Calculated properties

With GGA-PBEsol, we obtain for trigonal BV2 in P-3m1, #164 (fixed CV2 cell) a ρλ figure of merit for basal-plane transport of 7.120 10⁻¹⁶ Ω m² and a bulk resistivity × MFP, c direction of 14.66 10⁻¹⁶ Ω m².
Calculations on gamma-TiAl in P4/mmm with r²SCAN yield a ρλ figure of merit for basal-plane transport of 8.502 10⁻¹⁶ Ω m² and a bulk resistivity × MFP, c direction of 10.61 10⁻¹⁶ Ω m².
Calculations on osbornite (TiN) (+2.4% strain applied along the [001] axis) with r²SCAN yield a ρλ figure of merit for basal-plane transport of 5.966 10⁻¹⁶ Ω m², a bulk resistivity × MFP, c direction of 6.157 10⁻¹⁶ Ω m², an energy relative to the unstrained structure of 9.414 meV per atom and a uniaxial stress σ (positive in tension) of 12.21 GPa.
With r²SCAN, we obtain for fcc Cu (biaxial ε_∥ = +1.6%, (001) plane) a ρλ figure of merit for basal-plane transport of 6.595 10⁻¹⁶ Ω m², a bulk resistivity × MFP, c direction of 6.690 10⁻¹⁶ Ω m² and a mean in-plane stress σ_∥ (positive = tensile) of 1.654 GPa.